Simulation summary

Calculations on the reaction N(CH3)2* → CH3NCH2* + H* on Si-terminated ZrSi2(021) (axes c < a < b) with rev-vdW-DF2 (remark: this method missed its lab check) yield an activation energy from the adsorbed reactant of 1.29 eV. Calculations on an O atom (bonded to O and Si of the surface) of adsorbed atomic O on α-quartz SiO2(0001) with 9.7 geminal silanols per nm² (coverage 0.70 per nm²) with r2SCAN ΔSCF on r2SCAN+rVV10 geometries (remark: its lab check passed, but had no case like this; at best metastable, as a reacted form is lower; a bond of the surface opens) yield an initial-state contribution to the O 1s core-level shift relative to the substrate peak of 1.31 eV. With HSE06-D3(BJ)//r2SCAN+rVV10, we obtain for the reaction Y* + 3 HCl(g) + TMEDA(g) → Y vacancy holding 3 H + YCl3(TMEDA)(g) (TMEDA = tetramethylethylenediamine) at a top Y atom (originally bonded to 5 O) on bare bixbyite Y2O3(111) (1.94 nm² cell) (remark: not checked against measurements) an energy of the overall reaction per atom removed of -2.62 eV. Calculations on substitutional F on the Se site in orthorhombic germanium selenide with DD-RSH-CAM (remark: this method missed its lab check) yield a q_max (stable charge states) of 1 e and a lowest stable defect charge state of -1 e.